PbCdSn2SeS3 [Cm] was studied in DFT (LDA) (remark: doubtful: the cell and its end members may not have kept one structure), where its ΔH_mix relative to PbCdSn2Se4 (C2/m) and PbCdSn2S4 (C2/m) equals 3.396 meV atom⁻¹.